initially bare Mo(110), then modified (added S: 7.2 per nm²), recoil ejection of S from the surface, kick along the outward normal to the S atom, which has 4 S-Mo bonds to the surface and lies 0.01 Å below the highest atom, 0.84 nm² cell at 0 K, one trajectory after a recoil of 6.345 eV by r2SCAN molecular dynamics → greatest force pulling the S back 4.14 eV/Å, rise of the S at the greatest force 0.70 Å, angle of its flight from the normal (as the S comes clear) 5 degrees, kinetic energy of its lateral motion (as the S comes clear) 0.00 eV, kinetic energy of the slab (as the S comes clear) 0.18 eV, largest displacement in the slab (as the S comes clear) 0.18 Å